Calculated properties

rev-vdW-DF2 run on TaW₃SSe₇ [P3m1, trigonal], neutral tantalum antisite on the tungsten site (site 1 of 3), 36-atom supercell finished: density of states within about 0.4 eV of the Fermi energy = 0.300 states/eV per atom
MS0 run on Ta₃Ti₂Ru₇ [P3̄m1, trigonal] (remark: doubtful: it includes the strain energy of another functional's geometry) finished: ΔE_f = -0.20 eV atom⁻¹
GGA-PBEsol run on B₅PAs₂Sb₂ [Imm2, orthorhombic] finished: incompressibility = 128 GPa
TPSS run on BaSr₂Mg₂As₄ [C2/m, monoclinic] (remark: doubtful: it includes the strain energy of another functional's geometry) finished: ΔE_f = -1.05 eV atom⁻¹
rMS-RPBEl run on AgInSe₂ [R3̄m, rhombohedral], manganese at the silver position, sublattice concentration 1/7 (remark: doubtful: it includes the strain energy of another functional's geometry) finished: substitution energy = -1.16 eV
TASK run on YPd₂Si₂ [I4/mmm, tetragonal], platinum at the palladium position, with 10% platinum finished: density of states within about 0.4 eV of the Fermi energy = 0.414 states/eV per atom
HSE run on ZrSnS₄ [P2₁, monoclinic] finished: theoretical electronic band gap = 1.55 eV
r²SCAN run on Y₂Pt₄Ga₃Si [P4̄m2, tetragonal], arsenic at the silicon position, sublattice concentration 1/4 finished: a = 4.157 Å, lattice parameter c = 10.46 Å, doped-site bond distance d_avg, averaged over the 4 nearest neighbours = 2.535 Å, volume change per atom = 0.478 %
r²SCAN run on HfNb₂N₃ [P6̄m2, hexagonal], hydrogen at the nitrogen position (site 1 of 3), sublattice concentration 1/24 finished: a = 3.024 Å, lattice parameter c = 16.60 Å, doped-site bond distance d_avg, averaged over the 6 nearest neighbours = 2.232 Å, volume change per atom = 0.038 %
r²SCAN run on ZrTaSi₂C₄ [P1, triclinic] finished: V/N = 12.3 Å3/atom
GGA-PBEsol run on Ti₃ZnN [Cmcm, orthorhombic], copper at the zinc position, with 16.7% copper finished: density of states within about 0.4 eV of the Fermi energy = 0.720 states/eV per atom
HSE run on Sc₃UCo₆Ge₂ [P3m1, trigonal] finished: density of states within about 0.4 eV of the Fermi energy = 0.524 states/eV per atom
GGA-PBEsol run on Ba₃Sr₃Ir₃AlGa₂ [Cm, monoclinic] finished: calculated density = 5.853 g/cc, mean nearest-neighbour distance = 2.862 Å, a = 7.496 Å, cell length b = 12.99 Å, lattice parameter c = 8.632 Å, conventional unit-cell parameter β = 106.8 degrees
SevenNet-0+D3(BJ) (machine-learned potential) run on In₄Se₃S [P1, triclinic] (remark: doubtful: it relaxed to a cell whose proportions differ from the given one's by over 8%) finished: ΔE_f = -0.53 eV atom⁻¹
BLYP run on RuIr₂NiAl₄ [P4mm, tetragonal] (remark: doubtful: it includes the strain energy of another functional's geometry) finished: ΔE_f = -0.82 eV atom⁻¹
BEEF-vdW run on PtTe, thin (101)-oriented layer, around 14 angstroms thick, outermost tellurium swapped out for selenium finished: ionization potential (IP) = 5.33 eV
PET-OMat-S (machine-learned potential) run on EuIrSn₂ [Cmcm, orthorhombic], (001)-oriented surface, 3.7 Å thick layer finished: E_surf = 0.94 J/m²
PET-MAD-S 1.6 (machine-learned potential) run on Zr₄NbPd₃ [P4/mmm, tetragonal], (110)-oriented surface, 7.2 Å thick layer finished: E_surf = 1.71 J/m²
HSE run on LaAlGe₂ [Cmcm, orthorhombic], (001)-oriented surface, 4.7 Å thick layer finished: vacuum work function = 4.05 eV
vdW-DF run on ScMnPb [P-62m] finished: magnetic moment = 0.84 μB per atom
HSE run on Si₁₃C [Imm2, orthorhombic], neutral silicon vacancy (site 3 of 7), supercell of 28 atoms, under carbon-rich conditions (remark: doubtful: it includes the strain energy of another functional's geometry) finished: formation energy E_f = 4.46 eV
GGA-PBEsol run on Ti₃Nb₃Ir₂ [Pmm2, orthorhombic], neutral iridium vacancy (site 1 of 2), supercell size: 32 atoms, reference: pure elements finished: formation energy E_f = 5.23 eV
DFT-LDA run on SrRuRhP2 [I-4m2] finished: density of states within about 0.4 eV of the Fermi energy = 0.360 states/eV per atom
MACE-MPA-0 (machine-learned potential) run on BaPtPdAl₂ [Cmme, orthorhombic] finished: incompressibility = 71 GPa
GGA-PBEsol run on CoPt2O6 [P-31m], (10-11) surface, 12.0 Å film (remark: doubtful) finished: E_surf = 0.98 J/m²
r²SCAN run on Sr₂ZnPAs [Cmc2₁, orthorhombic] finished: incompressibility = 49 GPa
r²SCAN run on Ni₃Sn₂ [R3̄m, rhombohedral], (101̄1)-oriented surface, 17.6 Å thick layer finished: density of states within about 0.2 eV of the Fermi energy = 0.641 states/eV per atom
r2SCAN+D3(BJ)-ATM run on Nb₂AgF₁₂, bromine at the fluorine position (site 3 of 6) in a sheet, sublattice concentration 1/24 finished: substitution energy = 1.43 eV
r²SCAN run on SrCaCu₂F₈ [I4̄, tetragonal], chromium at the copper position (site 2 of 2), sublattice concentration 1/8 finished: total magnetic moment per cell = 9 μ_B, maximum atom-resolved spin moment = 2.550 μ_B
r2SCAN+SOC run on WPt₅ [Cmmm, orthorhombic], (010)-oriented surface, 11.7 Å thick layer (remark: doubtful: it includes the strain energy of another functional's geometry) finished: E_surf = 1.79 J/m²
GGA-PBEsol run on Hf2WSi3C6 [P3m1], neutral C-on-Si antisite (site 1 of 3), 36-atom cell, from the pure elements finished: formation energy E_f = 4.57 eV
HISS run on V₂Ni₁₃ [P1̄, triclinic], (010)-oriented surface, 11.4 Å thick layer finished: theoretical electronic band gap = 0.00 eV